DFT results

crystal & space group & case & functional & result \\
\hline
cubic LiCo3C (lithium cobalt carbide) & No. 221 & - & PBEsol+DMFT & largest lasting moment of a d shell in the paramagnet 0.564 μB; largest instantaneous moment of a d shell 1.499 μB; mass enhancement of the quasiparticles 2.396 \\
Y2PdMn3Al4 & P-4m2 & - & PBEsol+DMFT & largest lasting moment of a d shell in the paramagnet 3.293 μB; largest instantaneous moment of a d shell 3.480 μB \\
rhombohedral Ru2HfVN4 (ruthenium hafnium vanadium nitride) & No. 160 & - & PBEsol+DMFT & largest lasting moment of a d shell in the paramagnet 0.797 μB; largest instantaneous moment of a d shell 1.739 μB; mass enhancement of the quasiparticles 1.796 \\
Ti4TaCrC4 & P3m1 & - & PBEsol+DMFT & largest lasting moment of a d shell in the paramagnet 0.745 μB; largest instantaneous moment of a d shell 2.042 μB; mass enhancement of the quasiparticles 1.426 \\
tetragonal Fe2La2O3S2 & No. 139 & -1.2% strain applied along the [110] axis & PBEsol+DMFT & largest lasting moment of a d shell in the paramagnet 3.784 μB; largest instantaneous moment of a d shell 3.816 μB \\
trigonal La-Co-Zn-Cd compound La2Co2ZnCd & No. 164 & same cell size and shape as La2Pd2ZnCd & PBEsol+DMFT & largest lasting moment of a d shell in the paramagnet 0.952 μB; largest instantaneous moment of a d shell 1.615 μB; mass enhancement of the quasiparticles 2.122 \\
MnAl & P4/mmm & -1.5% uniaxial strain along [001] & PBEsol+DMFT & largest lasting moment of a d shell in the paramagnet 2.219 μB; largest instantaneous moment of a d shell 2.734 μB \\
cubic CrRh2S4 (chromium rhodium sulfide) & No. 227 & - & PBEsol+DMFT & largest lasting moment of a d shell in the paramagnet 3.965 μB; largest instantaneous moment of a d shell 4.107 μB \\
rhombohedral CuNiO2 (copper nickel oxide) & No. 166 & - & PBEsol+DMFT & largest lasting moment of a d shell in the paramagnet 1.401 μB; largest instantaneous moment of a d shell 1.671 μB; mass enhancement of the quasiparticles 3.789 \\
orthorhombic Fe-Zr-Pb compound FeZrPb & No. 46 & - & PBEsol+DMFT & largest lasting moment of a d shell in the paramagnet 0.469 μB; largest instantaneous moment of a d shell 1.831 μB; mass enhancement of the quasiparticles 1.434 \\
rhombohedral Co-Ni compound Co3Ni4 & No. 146 & +4.5% [1-100]/[0001] shear strain & PBEsol+DMFT & largest lasting moment of a d shell in the paramagnet 0.989 μB; largest instantaneous moment of a d shell 1.666 μB; mass enhancement of the quasiparticles 2.393 \\
orthorhombic La-Ni-Pt-Al compound LaNi3PtAl6 & No. 38 & - & PBEsol+DMFT & largest lasting moment of a d shell in the paramagnet 0.042 μB; largest instantaneous moment of a d shell 0.972 μB; mass enhancement of the quasiparticles 1.082 \\
rhombohedral I6KMnSnTl & No. 146 & - & PBEsol+DMFT & largest lasting moment of a d shell in the paramagnet 4.862 μB; largest instantaneous moment of a d shell 4.877 μB \\
tetragonal La-Co-Al compound LaCoAl6 & No. 123 & - & PBEsol+DMFT & largest lasting moment of a d shell in the paramagnet 0.136 μB; largest instantaneous moment of a d shell 1.308 μB; mass enhancement of the quasiparticles 1.121 \\
MnCo2Ga3 & P4/mmm & on the lattice of MnCo2Al3 & PBEsol+DMFT & largest lasting moment of a d shell in the paramagnet 2.100 μB; largest instantaneous moment of a d shell 2.687 μB \\
ZrTiCo2 & Fm-3m & - & PBEsol+DMFT & largest lasting moment of a d shell in the paramagnet 0.505 μB; largest instantaneous moment of a d shell 1.616 μB; mass enhancement of the quasiparticles 1.734 \\
W3Co2Al3 & P-62m & -2.4% biaxial strain in the (11-20) plane & PBEsol+DMFT & largest lasting moment of a d shell in the paramagnet 0.135 μB; largest instantaneous moment of a d shell 1.453 μB; mass enhancement of the quasiparticles 1.110 \\
orthorhombic CdCu2O3 (cadmium copper oxide) & No. 59 & - & PBEsol+DMFT & largest lasting moment of a d shell in the paramagnet 0.826 μB; largest instantaneous moment of a d shell 0.933 μB \\
tetragonal YCo2Sb2 (yttrium cobalt antimonide) & No. 139 & - & PBEsol+DMFT & largest lasting moment of a d shell in the paramagnet 0.447 μB; largest instantaneous moment of a d shell 1.376 μB; mass enhancement of the quasiparticles 1.840 \\
tetragonal BrCoLaNb2O7 & No. 123 & under biaxial strain of -1.5% in the (001) plane & PBEsol+DMFT & largest lasting moment of a d shell in the paramagnet 2.831 μB; largest instantaneous moment of a d shell 2.868 μB \\
hexagonal ZrFeSb (zirconium iron antimonide) & No. 186 & - & PBEsol+DMFT & largest lasting moment of a d shell in the paramagnet 0.887 μB; largest instantaneous moment of a d shell 1.881 μB; mass enhancement of the quasiparticles 1.943 \\
hexagonal LuCo3CuC (lutetium cobalt copper carbide) & No. 191 & - & PBEsol+DMFT & largest lasting moment of a d shell in the paramagnet 0.216 μB; largest instantaneous moment of a d shell 1.432 μB; mass enhancement of the quasiparticles 1.427 \\
tetragonal Fe-Rh-Au-Ga compound FeRh4AuGa2 & No. 123 & under biaxial strain of -1.5% in the (001) plane & PBEsol+DMFT & largest lasting moment of a d shell in the paramagnet 2.834 μB; largest instantaneous moment of a d shell 3.007 μB \\
tetragonal TiTe3 (titanium telluride) & No. 123 & under biaxial strain of -1% in the (110) plane & PBEsol+DMFT & largest lasting moment of a d shell in the paramagnet 1.961 μB; largest instantaneous moment of a d shell 2.238 μB \\